Simulation summary

[HSE06+BSE] Ba2BiNbO6 (R-3), +1% biaxial strain in the (0001) plane: refractive index at 589 nm with excitons = 2.574
[HSE06 hybrid DFT] K2Na2SnO4 (C2/m): density = 3.550 g/cm³, mean distance to the nearest neighbour = 2.243 Å, lattice constant a = 12.40 Å, lattice constant b = 3.405 Å, lattice constant c = 8.632 Å, β of the conventional cell = 128.0 °
[r2SCAN+D4] Ga5PBi2Sb2 (R3m): volume = 27.9 Å³ per atom
[SOGGA] Al2ScSn (P4/mmm) (remark: doubtful): mean Fermi velocity = 5.945 10⁵ m/s
[HSE06 hybrid DFT] InGaAlVAs4 (Pm), +2.4% uniaxial strain along [100], other dimensions held: largest spin moment on one atom = 2.001 μB, energy relative to the unstrained cell = 4.825 meV/atom, uniaxial stress, positive in tension = 2.600 GPa
[DFT (PBEsol)] Sr2NiAu3Zn4 (Amm2): density of states within about 0.4 eV of the Fermi level = 0.471 states/eV per atom, shear modulus (Hill average) = 18.82 GPa, Young's modulus (Hill average) = 52.23 GPa, highest zone-centre vibration of the computed cell = 239.3 cm⁻¹, energy of mixing from SrAu2Zn2 and SrNi2Zn2 in the I4/mmm structure = -8.716 meV/atom, Poisson's ratio (Hill average) = 0.387
[HSE06 hybrid DFT] YScInN3 (P3m1), -2.25% biaxial strain in the (10-10) plane: calculated band gap = 2.15 eV
[r2SCAN meta-GGA] chalcostibite CuSbS2, -1.6% uniaxial strain along [010]: energy relative to the unstrained cell = 1.428 meV/atom, uniaxial stress, positive in tension = -1.369 GPa
[SOGGA] HgZn3S2Se2 (Pm): transverse speed of sound in a polycrystal = 2.071 km/s, elastic Debye temperature = 246.9 K
[rSCAN] NbVC (P4/nmm): calculated band gap = 0.00 eV
[PET-OMat-S (machine-learned potential)] MoNiGe (Imma): volume = 13.3 Å³ per atom
[HSE06 hybrid DFT] Ag2PbO2 (C2/c), -1.2% biaxial strain in the (010) plane: calculated smallest direct gap = 2.686 eV